{"compound": "a shorted capacitor of monoclinic (P21/c) ZrO2 (001) between O-ended RuO2(100) electrodes", "system": "8 cation planes thick, clamped to the polar phase's lattice, twofold axis a along the polar phase's long axis, rutile RuO2 strained to fit the film, abrupt single-domain model", "method": "r2SCAN+rVV10", "remark": "not checked against measurements; an electrode reconstructed; an energy is sensitive to spin; an electrode reconstructed in the reference capacitor; the film didn't stay polar in the reference capacitor", "energy relative to the same capacitor with a film that started polar [meV per formula unit]": 32}